Computed values

At the harmonic transition-state theory on optB88-vdW//rev-vdW-DF2 level, the reaction Ru(chd)(CO)* → Ru(CO)* + chd* on Al/Ru-terminated RuAl(110) (chd: 1,3-cyclohexadiene) (remark: the same calculation in rev-vdW-DF2 missed its lab check on barriers; the saddle has no imaginary mode on a rigid slab; close to its periodic image, so may depend on the cell's size; DFT didn't follow the whole path) shows a log10 of the forward rate constant in s⁻¹ (200 °C) of 0.2, a log10 of the forward rate constant in s⁻¹ (300 °C) of 2.2, a log10 of the forward rate constant in s⁻¹ (400 °C) of 3.7 and a log10 of the backward rate constant in s⁻¹ (300 °C, per site at unit coverages) of 7.7.

At the harmonic transition-state theory on optB88-vdW//rev-vdW-DF2 level, the reaction Hf(N(CH3)2)3Cp(NH)* → Hf(HN(CH3)2)(N(CH3)2)2CpN* on Hf/N-terminated HfN(100) (remark: the same calculation in rev-vdW-DF2 missed its lab check on barriers) shows a log10 of the forward rate constant in s⁻¹ (200 °C) of -15.1, a log10 of the forward rate constant in s⁻¹ (300 °C) of -9.9, a log10 of the forward rate constant in s⁻¹ (400 °C) of -6.3 and a log10 of the backward rate constant in s⁻¹ (300 °C) of -2.6.

At the harmonic transition-state theory on rev-vdW-DF2 level, the reaction HCl* → Cl* + H* on Si-terminated PtSi(011) (axes b < a < c) precovered with 10.1 Si per nm² (1.58 nm² cell) (remark: this method missed its lab check on clean surfaces' barriers) shows a log10 of the forward rate constant in s⁻¹ (200 °C) of 12.2, a log10 of the forward rate constant in s⁻¹ (300 °C) of 12.2, a log10 of the forward rate constant in s⁻¹ (400 °C) of 12.2, a log10 of the backward rate constant in s⁻¹ (300 °C, per site at unit coverages) of -0.6 and a log10 of the reaction probability per collision from the gas (300 °C) of -0.1.

According to harmonic transition-state theory on r²SCAN+rVV10//rev-vdW-DF2, the reaction Ni(CH2CHCH2)(Cp)* → Ni(cyclo[CCHCHCHCH])(CH2CHCH2)* + H* on Ni/Si-terminated NiSi(010) (axes b < a < c) (remark: the same calculation in rev-vdW-DF2 missed its lab check on barriers; the barrier may be far too high, as the path may not begin at the reactant's lowest pose) has a log10 of the forward rate constant in s⁻¹ (200 °C) of 0.5, a log10 of the forward rate constant in s⁻¹ (300 °C) of 2.8, a log10 of the forward rate constant in s⁻¹ (400 °C) of 4.4 and a log10 of the reaction probability per collision from the gas (300 °C) of 0.0.

According to harmonic transition-state theory on optB88-vdW//rev-vdW-DF2, the CH2NH2* → CHNH2* + H* step on Al-terminated D0₂₃-ZrAl3(110) (remark: the same calculation in rev-vdW-DF2 missed its lab check on barriers) has a log10 of the forward rate constant in s⁻¹ (200 °C) of -0.9, a log10 of the forward rate constant in s⁻¹ (300 °C) of 1.5, a log10 of the forward rate constant in s⁻¹ (400 °C) of 3.2 and a log10 of the backward rate constant in s⁻¹ (300 °C, per site at unit coverages) of 7.9.

At the harmonic transition-state theory on optB88-vdW//rev-vdW-DF2 level, the reaction Rh(CH2CHCHCH2)(Cp)* + O* → Rh(CH2CHCHCH2)* + cyclo[CH(O)CHCHCHCH]* on Rh(111) (remark: the same calculation in rev-vdW-DF2 missed its lab check on barriers; an adsorbate's ring lies on the surface, and has nearly left its metal; a lower path, on which other bonds change too, may exist; only an estimate, as no saddle converged) shows a log10 of the forward rate constant in s⁻¹ (200 °C, per site at unit coverages) of -3.4, a log10 of the forward rate constant in s⁻¹ (300 °C, per site at unit coverages) of -0.6 and a log10 of the forward rate constant in s⁻¹ (400 °C, per site at unit coverages) of 1.3.

According to harmonic transition-state theory on RPBE//rev-vdW-DF2, the reaction TiF4* + SiH3* → TiF3* + SiH3F* on Si/Ti-terminated Ti5Si3(0001) (remark: the program warned about an electronic state; only an estimate, as no saddle converged) has a log10 of the forward rate constant in s⁻¹ (200 °C, per site at unit coverages) of 6.3, a log10 of the forward rate constant in s⁻¹ (300 °C, per site at unit coverages) of 7.5, a log10 of the forward rate constant in s⁻¹ (400 °C, per site at unit coverages) of 8.3 and a log10 of the backward rate constant in s⁻¹ (300 °C, per site at unit coverages) of 5.0.

According to harmonic transition-state theory on RPBE//rev-vdW-DF2, the surface reaction MoO2Cl2(ads) + Al(ads) → MoO2Cl(ads) + AlCl(ads) on Mo(321) bearing 5.4 preadsorbed Al per nm² (simulation cell of 1.11 nm² in the surface plane) (remark: it may split as it lands; may be too fast, as any rise to the separated fragments isn't counted) has a log10 of the forward rate constant in s⁻¹ (200 °C, per site at unit coverages) of 8.9, a log10 of the forward rate constant in s⁻¹ (300 °C, per site at unit coverages) of 9.6 and a log10 of the forward rate constant in s⁻¹ (400 °C, per site at unit coverages) of 10.1.